LAK on r2SCAN geometries gives an O atom (bonded to 1 Ga and 3 Zn; 3.69 Å from the defect) at an O vacancy holding two H (charge +2; as one H on metal and a hydroxyl; the missing O was bonded to 1 Ga and 3 Zn; nearest metals Ga at 1.7 Å, Zn at 2.1 Å, Zn at 2.1 Å, Zn at 2.3 Å and Zn at 3.4 Å) in amorphous Ga-Zn oxide (Ga:Zn = 1:5) (remark: such values missed their lab check; a learned potential made the glass) a ¹⁷O quadrupole coupling constant (C_Q) of 2.24 MHz.
HSE06 on r2SCAN geometries gives an O atom (bonded to 2 Ga and 1 Zn; 3.33 Å from the defect) at interstitial H (charge +1; as a hydroxyl; nearest metals Zn at 2.5 Å, Ga at 2.7 Å, In at 2.8 Å, Zn at 3.0 Å and Zn at 3.1 Å) in amorphous In-Ga-Zn oxide (In:Ga:Zn = 1:3:6) (remark: such values missed their lab check; a learned potential made the glass) a ¹⁷O quadrupole coupling constant (C_Q) of 5.08 MHz.